We ran BEEF-vdW, on RPBE's structures on the (0001) surface of CuGeAsS (space group R3m) and found that its COOH adsorption energy (BEEF-vdW) is 0.15 eV, its BEEF-vdW adsorption energy difference (COOH minus HCOO) is 0.64 eV and its HCOO adsorption energy (BEEF-vdW) is -0.48 eV.
When the rhombohedral AsCuGeSe(0001) surface (space group R3m) is calculated with BEEF-vdW, on RPBE's structures, the COOH adsorption energy (BEEF-vdW) is 0.10 eV, the BEEF-vdW adsorption energy difference (COOH minus HCOO) is 0.70 eV and the HCOO adsorption energy (BEEF-vdW) is -0.59 eV.
When the orthorhombic Fe2MnSn3(001) surface (space group Cmmm) is calculated with BEEF-vdW, on RPBE's structures, the COOH adsorption energy (BEEF-vdW) is -0.96 eV, the BEEF-vdW adsorption energy difference (COOH minus HCOO) is 0.71 eV and the HCOO adsorption energy (BEEF-vdW) is -1.67 eV.